vdW-DF2 predicts that SiMe2Cl2 adsorbed on bare TiN(100) (coverage 0.86 per nm², reacted: split into SiC2H6Cl (on Ti) and Cl (on Ti), 1 Si-Cl bond opened) (remark: the same calculation in r2SCAN+rVV10 missed its lab check; other products may be lower) has an energy of reactive adsorption from the gas phase, negative for exothermic adsorption of -1.59 eV.

r²SCAN-D4/SMD//B3LYP-D4 gives the aqueous cleavage of the Si-N bond of Si(NH2)3-NHSi(CH3)3 (a cluster model of SiCN) by H3PO4 (3 further explicit waters, etchant at 1 mol/L, associative path) (remark: this method missed its lab check) a free energy of the adduct INT4 relative to the isolated reactants at 25 °C of -71.7 kJ mol⁻¹, a Gibbs free energy of TS5 (H transfer) relative to the separated reactants at 25 °C of -71.4 kJ mol⁻¹, a relative free energy ΔG of the adduct IM5 at 25 °C (separated reactants taken as zero) of -71.7 kJ mol⁻¹, a Gibbs energy of the sixth transition state relative to the separated reactants (Si-O forms, 25 °C) of -39.8 kJ/mol, a G_rel of intermediate 6 (adduct, 25 °C, zero at isolated reactants) of -95.7 kJ mol⁻¹ and a Gibbs energy of the seventh transition state relative to the separated reactants (H transfer, 25 °C) of -71.0 kJ/mol.

r2SCAN meta-GGA predicts that an H atom (neighbours Ga at 1.70 Å (which has 3 O), Ga at 1.73 Å (3 O); nearest O at 2.65 and 2.68 Å) at an O vacancy holding one H (charge 0; as H on metal; the missing O was bonded to 2 Ga and 1 Zn; nearest metals Ga at 1.9 Å, Ga at 2.0 Å, Ga at 2.5 Å, Zn at 2.5 Å and Zn at 3.1 Å) in a-GaZnO (Ga:Zn = 1:5) (remark: not checked against measurements; a learned potential made the glass; this form is never the stable one in HSE06) has an isotropic ¹H HFCC of 23.3 MHz, a smallest-magnitude eigenvalue of the ¹H hyperfine matrix of 20.1 MHz, a principal hyperfine parameter Aii of ¹H (second largest in magnitude) of 21.1 MHz and a largest-magnitude principal value of the ¹H hyperfine tensor of 28.7 MHz.

r²SCAN+rVV10 predicts that magnesium- and titanium-codoped wurtzite GaN, with 8.33% and 8.33% of cation sites occupied, respectively (σ = 0, single SQS configuration, Ga40Mg4Ti4N48) has an average Z*_Born(Ga) for directions perpendicular to c of 2.67 e, a mean Born effective charge of gallium parallel to the c axis of 2.81 e, an average Z*_Born(Mg) for directions perpendicular to c of 1.86 e, a mean Born effective charge of magnesium parallel to the c axis of 2.12 e, an average Z*_Born(Ti) for directions perpendicular to c of 3.49 e and a mean Born effective charge of titanium parallel to the c axis of 3.88 e.

HSE06 (relaxed in HSE06) gives self-trapped holes (a peroxide at charge +2) in amorphous In-Ga-Zn oxide (In:Ga:Zn = 2:1:3) (on atoms within a few Å of an O site at the top of the valence band, originally bonded to Ga at 1.98 Å, Zn at 2.02 Å, In at 2.22 Å, In at 2.30 Å) (remark: a learned potential made the glass; not checked against measurements, and a related check on crystals missed; one site in one model) an Ec − ε(0/+2) of 1.77 eV, an Ec − ε(+1/+2) of 1.50 eV, an Ec − ε(0/+1) of 2.04 eV, an ε(0/+2) − Ev of 0.56 eV, an ε(+1/+2) − Ev of 0.83 eV and an ε(0/+1) − Ev of 0.29 eV.

r2SCAN meta-GGA gives an extra Ru atom in amorphous Ta2O5 (mean over cells' lowest sites) (remark: not checked against measurements; a learned potential made the glass; charge or spin leaves the guest in some cells) an ε(-1/0) − Ev of 3.61 eV.

LAK on r²SCAN geometries predicts that an O atom (of a hydroxyl; neighbours Ga at 1.90 Å (which has 4 O), Ga at 2.06 Å (5 O); H at 1.002 Å; 1.0 Å from the defect) at an O vacancy holding two H (charge +2; as one H on metal and a hydroxyl; the missing O was bonded to 1 Ga and 2 Zn; nearest metals Ga at 2.1 Å, Zn at 2.2 Å, Zn at 2.5 Å, Zn at 3.3 Å and Ga at 3.9 Å) in amorphous InGaZnO4 of low density (5.53 g/cm³) (remark: such values missed their lab check; a learned potential made the glass; the sign means little, as η is near 1) has a ¹⁷O C_Q of 4.88 MHz and a ηQ of 0.92.

transition-state theory on optB88-vdW//r²SCAN+rVV10 gives tetrakis(dimethylamido)titanium adsorbed on a-Al2O3 (7.2 OH/nm²) (slab cell with a surface area of 1.11 nm²) (remark: not checked against measurements; one patch of a glass that a learned potential made; the slab has a lower form) an activation energy of non-dissociative desorption at 250 °C (Arrhenius) of 1.55 eV, a log10 of the first-order rate constant for molecular desorption in s⁻¹ at 150 °C of 3.8, a log10 of the first-order rate constant for molecular desorption in s⁻¹ at 250 °C of 7.4, a log10 of the first-order rate constant for molecular desorption in s⁻¹ at 350 °C of 9.8 and a log10 of the first-order rate constant for molecular desorption in s⁻¹ at 450 °C of 11.5.

r2SCAN meta-GGA gives cleavage through a sheet of Ga on Si sites in the (111) plane of Si (Fd-3m) (1.95 Ga per nm² or 1 per 4 primitive cells of the plane, neutral cell, cut between atomic planes 2.36 Å apart, with Ga on the relaxed surface after cleaving) (remark: may depend on the slab's thickness) an electron work function (of the face with Ga) of 4.76 eV.

ωB97M-V//r²SCAN+rVV10 gives the etch step (*Si)2(*SiH)GeH + F2(g) → (*Si)2GeHF + *SiHF (F2 breaking the Ge-Si dimer bond) on 2×1-reconstructed Si0.5Ge0.5(100) surface, one H per dimer atom (Ge site, starting bonds (Å): H 1.54, Si 2.40, Si 2.41, Si 2.44, cell 1.22 nm²) (remark: not checked against measurements; one random arrangement of the alloy) an energy change from the separated reactants to the product of -7.16 eV and a minimum ΔE_rxn over the sites sampled (separated reactants → product) of -7.34 eV.

r²SCAN+rVV10 gives a free-standing rutile (P42/mnm) SnO2(101) slab with 6 cation layers (with 1 adsorbed HCl per face in a 27 Å² surface unit cell) (remark: the same calculation in HSE06 missed its lab check; sensitive to the arrangement of H; the k-mesh can miss a band edge) an IP (bulk VBM, average of both sides) of 8.27 eV.

RPBE gives F2 adsorbed on the clean Rh(111) surface (coverage 1.01 per nm², reacted: split into 2 × F (on Rh), 1 F-F bond opened) a shortest adsorbate–surface F–Rh distance of 2.26 angstrom.

RPBE on rescaled r²SCAN geometries gives N trapped at a vacancy in Ti (P63/mmc) (vacancies in equilibrium, under 1 bar of N2, if no compound forms) (remark: not checked against measurements; a site further from the vacancy may bind it more; beyond the dilute limit, so only a formal value) a log₁₀ solubility of N (N/host atomic ratio) at 100 °C of 12.6, a log₁₀ solubility of N (N/host atomic ratio) at 400 °C of 5.3 and a log₁₀ solubility of N (N/host atomic ratio) at 800 °C of 2.0.

r2SCAN meta-GGA predicts that Mg_Ta at the (112) CTB in Ta (No. 229) (laterally displaced from the ideal structure) (remark: not checked against measurements; the reference site may not be converged) has a ΔE_seg (site adjacent to the fault plane, nearest position, negative = segregation favored) of -0.080 eV.

r²SCAN+rVV10 on r²SCAN geometries predicts that an extra Li atom in amorphous SrTiO3 (charge +1, mean over cells) (remark: not checked against measurements; a learned potential made the glass) has an effective migration barrier over 10 Å, measured from the lowest site of 1.45 eV.

harmonic transition-state theory on r²SCAN+rVV10//rev-vdW-DF2 predicts that the reaction CH3C(CH2)CH2* + O* → tmm* + OH* on Mo(111) (tmm: trimethylenemethane) (remark: the same calculation in rev-vdW-DF2 missed its lab check on barriers) has a log₁₀(k1/s⁻¹), forward step, per site with θ = 1 for each adsorbed reactant, T = 200 °C of 5.4, a log₁₀(k1/s⁻¹), forward step, per site with θ = 1 for each adsorbed reactant, T = 300 °C of 6.6, a log₁₀(k1/s⁻¹), forward step, per site with θ = 1 for each adsorbed reactant, T = 400 °C of 7.5 and a log10 of the reverse rate coefficient in s⁻¹ per surface site at 300 °C, for unit coverages of the reacting species of 7.6.

ωB97X-D3(BJ) gives gaseous SnH2(NHMe2) (name: (dimethylamine)dihydridotin) a center–ligand internuclear distance R(Sn–H) of 1.775 angstrom, a Sn–N distance of 2.341 angstrom, a ∠H–Sn–H of 93 deg and a H–Sn–N valence angle of 85 deg.

HSE06 hybrid DFT gives Re on Al's site in wurtzite AlN (P63mc) (in its lowest form at each charge) (remark: not checked against measurements) a change in charged-state formation energy at EF = VBM, q = +1, hydrostatic ΔV/V = -1.5% of 82 meV, a change in charged-state formation energy at EF = VBM, q = +1, hydrostatic ΔV/V = +1.5% of -78 meV, a ΔE_form (-2% biaxial strain, (001) plane, q = +1, EF at VBM) of 174 meV, a ΔE_form (+2% biaxial strain, (001) plane, q = +1, EF at VBM) of -141 meV, a change in defect formation energy at -1% strain under uniaxial stress along [100] for charge state +1, most favorable orientation, Fermi level at the VBM of 11 meV and a change in defect formation energy at +1% strain under uniaxial stress along [100] for charge state +1, most favorable orientation, Fermi level at the VBM of -37 meV.

HSE06//r²SCAN+rVV10 gives the reaction OH(surface) + 1/2 Cl2(g) → Cl(surface) + 1/2 O2(g) + 1/2 H2(g) on rearranged hydroxylated hexagonal La2O3(0001) surface with OH groups, after substitution of Cl for 7.5 OH per nm² (A = 1.20 nm² per surface cell) (remark: not checked against measurements; a rebuilt layer, which a real surface needn't reach) a mean reaction energy between zero coverage and this coverage of 0.90 eV.

HSE06 on r²SCAN+rVV10 geometries gives Sr-doped orthorhombic Pbcn HfO2 with 3.12% of cation sites doped and charge-compensating O vacancies on 1.56% of O sites (σ = 0, single SQS configuration, Hf31SrO63) (remark: not checked against measurements) an energy referenced to the polar Pca21 structure of 18.4 meV per formula unit.

r2SCAN meta-GGA gives Pt in solid solution in TaSi2 (No. 180) (chemical potentials bounded by the elemental phases or spontaneous vacancy formation, competing compounds not considered) (remark: not checked against measurements) a Q_int (equilibrium, Ta-rich, from the most stable site) of 4.72 eV and a Q_int (equilibrium, Si-rich, from the most stable site) of 4.03 eV.

r²SCAN+rVV10 predicts that Ti-doped t-ZrO2 (P42/nmc, 3.12% Ti on cation sites) (σ = 0, single SQS configuration, Zr31TiO64) has a mean qB(Ti) of 2.32 e, a mean qB(Zr) of 2.70 e and a mean qB(O) of -1.34 e.

r2SCAN meta-GGA gives tetragonal (P42/nmc) ZrO2 with Ti on 6.25% of the cation sites (clamped to the polar phase's (111) plane at +1% biaxial strain, in its own lowest orientation, one quasi-random Zr30Ti2O64 cell) (remark: the same calculation in r2SCAN+rVV10 missed its lab check; the tetragonal cell is distorted, and is tetragonal only on average) a mean strain-clamped static permittivity, electronic plus ionic of 53.6, a static permittivity normal to the film at fixed strain, with its fourfold axis at about 55° to the film's normal of 41.4, a smallest principal static relative permittivity, strain-clamped of 18.5, a middle principal static relative permittivity at fixed strain of 52.9 and a largest principal static relative permittivity ε^S of 89.5.

HSE06 hybrid DFT gives the C_O-Cu_i complex in low quartz (SiO2) (charge +1, spin 1, about C1 symmetry, nucleus: O with 2 Si at 1.65 to 1.66 Å and 1 Cu at 2.11 Å, 3.56 Å from the atom with the most spin) (remark: the ground state is unsure) an a_iso(¹⁷O) of -4.27 MHz, an anisotropic ¹⁷O hyperfine coupling constant b (A∥ = a + 2b) of -1.39 MHz, an integrated spin magnetization in the atom's Voronoi volume of 0.015 electrons, a s-orbital spin population in the atom's PAW sphere of 0.001 electrons and a PAW-sphere p spin population of the atom of 0.011 electrons.

PBEsol on HSE06 geometries gives a N_i center in monoclinic Ga2O3 (charge +2, spin 1/2, about C1 symmetry, nucleus: Ga with 4 O at 1.83 to 1.89 Å, 2.86 Å from the atom with the most spin) a ⁶⁹Ga quadrupole coupling constant of 14.4 MHz and an integrated spin magnetization in the atom's Voronoi volume of 0.004 electrons.

PBE0-D3(BJ)//ωB97X-D3(BJ) gives the electron-induced fragmentation of a free In(O2CH) molecule into a singly charged indium cation, neutral O2CH and 2 outgoing electrons (remark: not checked against measurements) a minimum energy thermochemically required for the reaction at 0 K of 10.12 eV.

harmonic transition-state theory on optB88-vdW//rev-vdW-DF2 gives CH3NCCH2* + O* → CH2CNCH2* + OH* on Cu(111) (remark: the same calculation in rev-vdW-DF2 missed its lab check on barriers) a log₁₀(k1/s⁻¹), forward step, per site with θ = 1 for each adsorbed reactant, T = 200 °C of 6.4, a log₁₀(k1/s⁻¹), forward step, per site with θ = 1 for each adsorbed reactant, T = 300 °C of 7.5, a log₁₀(k1/s⁻¹), forward step, per site with θ = 1 for each adsorbed reactant, T = 400 °C of 8.3 and a log10 of the reverse rate coefficient in s⁻¹ per surface site at 300 °C, for unit coverages of the reacting species of 5.0.

ωB97M-V/SMD//B3LYP-D4 gives the third transition state in the aqueous cleavage of the Si-N bond of Si(OH)3-NHSiH3 (a cluster model of silicon nitride) by water (helped by H3PO4) (3 further explicit waters, etchant at 1 mol/L, associative path; at this point: Si-N breaks) a WBI(Si–N_leaving) of 0.14, an intrinsic atomic orbital (IAO) charge on the Si center of 1.92 e and a charge of the departing N atom in the intrinsic atomic orbital basis of -0.99 e.

DD-RSH-CAM predicts that B on O's site in anatase TiO2 (I41/amd) (remark: an unsure finite-size correction) has a zero-phonon line for hole capture in charge state +4 of 4.35 eV, a reorganization energy for hole capture by the q = +4 defect of 0.99 eV, an average phonon energy ⟨ħω⟩ for hole trapping at a defect of charge +4 of 95 meV, a lower-bound Huang-Rhys factor for capture of a hole by the defect with charge +4 of 10.4, a classical barrier ΔEb for non-radiative hole capture in the +4 charge state of 2.85 eV and a luminescence band maximum for radiative capture of a hole by the defect with charge +4 of 3.36 eV.

LAK predicts that a stack of orthorhombic Hf0.5Zr0.5O2 between TiN(111) electrodes with 5.6 more O per nm² (remark: one small model of the interface) has an excess Bader electrons on the electrode per unit interface area of -9.97 per nm².

rev-vdW-DF2 predicts that Ir(111) with adsorbed BCl3 (remark: this method missed its lab check) has an adsorption energy E_ads (negative = bound) of -1.26 eV and a formation energy w.r.t. HCl(g) + BH3(g) + H2(g) of -3.67 eV.

HSE06 hybrid DFT predicts that an O vacancy holding one H in amorphous In-Zn oxide (In:Zn = 1:3) (EF at the conduction band edge, referenced to half the total energies of O2 and H2) (remark: a learned potential made the glass; not checked against measurements) has a σ of the defect formation energy E^f over all sampled sites for q = +1 of 0.35 eV.